Simulation summary

Calculations on a nanosheet of 1T-SnSSe (3 layers) with PBE+D3(BJ) yield an average nearest-neighbor distance of 2.639 angstrom, a thickness between the outermost atoms of 14.92 angstrom and an average layer spacing d_avg of 5.921 angstrom.
Calculations on a (110) slab of orthorhombic FePt2Ni intermetallic [Pmmm] (4.3 Å film) with DFT-PBEsol yield an average nearest-neighbor distance of 2.544 angstrom, a slab thickness between the outermost nuclei of 2.114 angstrom and a min. internuclear distance of 2.542 angstrom.
With DFT-PBE, we obtain for a (11-20) slab of trigonal InAlPSb [P3m1] (4.3 Å film) an average nearest-neighbor distance of 2.451 angstrom, a slab thickness between the outermost nuclei of 2.929 angstrom and a min. internuclear distance of 2.321 angstrom.
With DFT-PBEsol, we obtain for a (0001) slab of 1T-Li2MnO2 (20.9 Å film) an average nearest-neighbor distance of 1.996 angstrom, a slab thickness between the outermost nuclei of 19.54 angstrom and a min. internuclear distance of 1.934 angstrom.
With DFT-PBEsol, we obtain for a (100) slab of orthorhombic Pd2GeSi [Pmn2_1] (5.1 Å film) an average nearest-neighbor distance of 2.408 angstrom, a slab thickness between the outermost nuclei of 3.317 angstrom and a min. internuclear distance of 2.368 angstrom.
Calculations on a (001) slab of orthorhombic tantalum niobium carbide (Ta2NbC3) [Immm] (19.0 Å film) with DFT-PBE yield an average nearest-neighbor distance of 2.202 angstrom, a slab thickness between the outermost nuclei of 17.47 angstrom and a min. internuclear distance of 2.095 angstrom.
Calculations on a (11-20) slab of hexagonal tungsten phosphide (WP) [P-6m2] (4.8 Å film) with DFT-PBEsol yield an average nearest-neighbor distance of 2.416 angstrom, a slab thickness between the outermost nuclei of 3.716 angstrom and a min. internuclear distance of 2.354 angstrom.
With DFT (r2SCAN), we obtain for a (11-20) slab of hexagonal barium silver arsenide (BaAgAs) [P6_3/mmc] (6.8 Å film) an average nearest-neighbor distance of 2.808 angstrom, a slab thickness between the outermost nuclei of 4.795 angstrom and a min. internuclear distance of 2.544 angstrom.
With DFT-PBE, we obtain for a (10-10) slab of rhombohedral NiPt intermetallic [R-3m] (6.3 Å film) an average nearest-neighbor distance of 2.506 angstrom, a slab thickness between the outermost nuclei of 4.869 angstrom and a min. internuclear distance of 2.438 angstrom.
Calculations on the (110) surface of InN [F-43m] (7.1 Å film) with DFT-PBEsol yield an average nearest-neighbor distance of 2.104 angstrom, a slab thickness between the outermost nuclei of 5.402 angstrom and a min. internuclear distance of 2.063 angstrom.
With DFT-PBEsol, we obtain for a (11-20) slab of rhombohedral ZnGeN2 [R3m] (9.6 Å film) an average nearest-neighbor distance of 1.847 angstrom, a slab thickness between the outermost nuclei of 8.574 angstrom and a min. internuclear distance of 1.743 angstrom.
Calculations on the (001) surface of alpha-cristobalite SiO2 [P41212] (7.0 Å film) with DFT-PBEsol yield an average nearest-neighbor distance of 1.585 angstrom, a slab thickness between the outermost nuclei of 6.107 angstrom and a min. internuclear distance of 1.524 angstrom.
Calculations on a (11-20) slab of rhombohedral copper gallium telluride (CuGaTe2) [R-3m] (8.1 Å film) with DFT-PBE yield an average nearest-neighbor distance of 2.670 angstrom, a slab thickness between the outermost nuclei of 6.219 angstrom and a min. internuclear distance of 2.618 angstrom.
Calculations on the (100) surface of Sr2FeO3Cl [P4/nmm] (7.7 Å film) with DFT-PBEsol (remark: not the ground state) yield an average nearest-neighbor distance of 2.206 angstrom, a slab thickness between the outermost nuclei of 6.403 angstrom and a min. internuclear distance of 1.831 angstrom.
Calculations on a (010) slab of orthorhombic TaNb2CN2 [Imm2] (8.8 Å film) with DFT-PBE yield an average nearest-neighbor distance of 2.148 angstrom, a slab thickness between the outermost nuclei of 7.090 angstrom and a min. internuclear distance of 2.055 angstrom.
Calculations on a (100) slab of tetragonal WGeSi [I4mm] (4.9 Å film) with DFT-PBE yield an average nearest-neighbor distance of 2.529 angstrom, a slab thickness between the outermost nuclei of 3.620 angstrom and a min. internuclear distance of 2.423 angstrom.
Calculations on a (010) slab of monoclinic sodium indium cobalt oxide (Na3In2CoO6) [C2/m] (9.4 Å film) with DFT (r2SCAN) yield an average nearest-neighbor distance of 2.083 angstrom, a slab thickness between the outermost nuclei of 7.763 angstrom and a min. internuclear distance of 1.938 angstrom.
Calculations on a (11-20) slab of rhombohedral Zr2CSe [R-3m] (6.9 Å film) with DFT-PBEsol yield an average nearest-neighbor distance of 2.358 angstrom, a slab thickness between the outermost nuclei of 5.744 angstrom and a min. internuclear distance of 2.221 angstrom.
Calculations on a (100) slab of orthorhombic zirconium titanium silicide (ZrTiSi2) [Pmn2_1] (7.5 Å film) with DFT-PBE yield an average nearest-neighbor distance of 2.508 angstrom, a slab thickness between the outermost nuclei of 5.761 angstrom and a min. internuclear distance of 2.390 angstrom.
Calculations on a (010) slab of monoclinic cobalt phosphide (CoP2) [P2_1/c] (5.5 Å film) with DFT-PBE yield an average nearest-neighbor distance of 2.174 angstrom, a slab thickness between the outermost nuclei of 4.168 angstrom and a min. internuclear distance of 2.151 angstrom.
With DFT-PBE, we obtain for a (010) surface slab of platinum nickel silicide (PtNiSi2) (about 12 Å thick (on the ordered crystal's own axes), with Co for the outermost Pt) an average nearest-neighbor distance of 2.282 angstrom, a thickness between the outermost atoms of 9.835 angstrom and a substituent–host NN distance in the slab of 2.233 angstrom.
Calculations on the (010) surface of PdNiGeSi [P21/m] (6.9 Å film) with DFT-PBEsol yield an average nearest-neighbor distance of 2.293 angstrom, a slab thickness between the outermost nuclei of 5.291 angstrom and a min. internuclear distance of 2.211 angstrom.
Calculations on a (100) slab of rutile VO2 [P4_2/mnm] (4.5 Å film) with DFT-PBEsol yield an average nearest-neighbor distance of 1.790 angstrom, a slab thickness between the outermost nuclei of 4.146 angstrom and a min. internuclear distance of 1.788 angstrom.
With rev-vdW-DF2, we obtain for a nanosheet of alpha-GeSe [Pnma] (3 layers) an average nearest-neighbor distance of 2.567 angstrom, a thickness between the outermost atoms of 13.69 angstrom and an average layer spacing d_avg of 5.546 angstrom.